ZrAgGe in I4/mmm, No. 139 by DFT-LDA -> mean density of states in a window of roughly ±0.2 eV centred on EF 0.286 states/eV per atom
bcc tantalum metal by GGA-PBE -> mean density of states in a window of roughly ±0.2 eV centred on EF 1.352 states/eV per atom, mean magnitude of the group velocity on the Fermi surface 5.863 10⁵ m/s, structural energy difference relative to the P42/mnm form 0.740 meV atom⁻¹
Au4GaSn in R3, No. 146 by WC -> mean density of states in a window of roughly ±0.2 eV centred on EF 0.296 states/eV per atom
B2 RhIn by r²SCAN -> mean density of states in a window of roughly ±0.2 eV centred on EF 0.521 states/eV per atom, mean magnitude of the group velocity on the Fermi surface 3.992 10⁵ m/s
bcc molybdenum, +1.5% biaxial strain in the (001) plane by GGA-PBE -> mean density of states in a window of roughly ±0.2 eV centred on EF 0.636 states/eV per atom, mean magnitude of the group velocity on the Fermi surface 7.654 10⁵ m/s, strain energy 11.24 meV atom⁻¹, average in-plane stress (tensile positive) 7.444 GPa
FeNiB2 in Amm2, No. 38 by vdW-DF2 -> mean density of states in a window of roughly ±0.2 eV centred on EF 0.374 states/eV per atom, mean magnitude of the group velocity on the Fermi surface 3.579 10⁵ m/s, spin polarisation of the electronic states near the Fermi level 12.62 %, max. atomic spin moment ms 1.186 μ_B
Ag2Br3 in R-3c, No. 167 by GFN1-xTB (tight binding) -> mean density of states in a window of roughly ±0.2 eV centred on EF 1.139 states/eV per atom
ThCd2 in P6/mmm by GGA-PBEsol (remark: doubtful) -> mean density of states in a window of roughly ±0.2 eV centred on EF 0.833 states/eV per atom, mean magnitude of the group velocity on the Fermi surface 4.349 10⁵ m/s
B27 titanium monosilicide by GGA-PBEsol -> mean density of states in a window of roughly ±0.2 eV centred on EF 0.286 states/eV per atom
SbB3N4 in Imm2, No. 44 by PBE+D3(BJ) -> mean density of states in a window of roughly ±0.2 eV centred on EF 0.215 states/eV per atom
AuB3As3 in Pm, No. 6 by GGA-PBE -> mean density of states in a window of roughly ±0.2 eV centred on EF 0.234 states/eV per atom
TaCrN2 in Imm2, No. 44 by SCAN -> mean density of states in a window of roughly ±0.2 eV centred on EF 0.507 states/eV per atom, mean magnitude of the group velocity on the Fermi surface 2.797 10⁵ m/s
NbP in Fm-3m by GGA-PBE -> mean density of states in a window of roughly ±0.2 eV centred on EF 0.766 states/eV per atom, arithmetic mean of the Voigt and Reuss shear moduli 86.22 GPa, E_Hill 221.7 GPa, structural energy difference relative to the I41md form 397.0 meV atom⁻¹, Poisson's ratio from the Hill-averaged bulk and shear moduli 0.285, longitudinal sound speed in the polycrystalline material 6.741 km/s
MnFeCo3Ni3 in P4mm, No. 99, +4.5% uniaxial strain along [001] by r²SCAN -> mean density of states in a window of roughly ±0.2 eV centred on EF 0.703 states/eV per atom, spin polarisation of the electronic states near the Fermi level -56.46 %, max. atomic spin moment ms 3.371 μ_B
Fe2Au3 in I4/mmm, No. 139 by GGA-PBE -> mean density of states in a window of roughly ±0.2 eV centred on EF 0.746 states/eV per atom, max. atomic spin moment ms 2.939 μ_B
PbGa in Pm-3m, No. 221 by optB86b-vdW -> mean density of states in a window of roughly ±0.2 eV centred on EF 0.467 states/eV per atom, mean magnitude of the group velocity on the Fermi surface 13.51 10⁵ m/s